Simulation summary

alpha-AlF₃ (space group R-3c), Nb replacing Al by DD-RSH-CAM → maximum stable charge state, q_max 2 e, lowest stable defect charge state -2 e